When the reaction NH2* + HCOOH → O2CH* + NH3 (surface group's replacement) on (NH2 + H)/GaN(10-10) at a coverage of one NH2 on each surface Ga and one H on each surface N (simulation box cross-sectional area: 0.99 nm2) is calculated with r2SCAN+rVV10 (remark: the saddle covers only a later part of the step; so low a frequency is only rough), the lower bound on the transition state's imaginary frequency is 93 cm-1.

When the reaction SiH4(g) → SiH3* + H* (dissociative adsorption; SiH3 goes to the P atom and H to the In atom) at two top atoms that face each other across a trough (bare In and bare P) on clean InP(110) surface (simulation box cross-sectional area: 1.47 nm2) is calculated with r2SCAN+rVV10 (remark: so low a frequency is only rough), the lower bound on the transition state's imaginary frequency is 141 cm-1.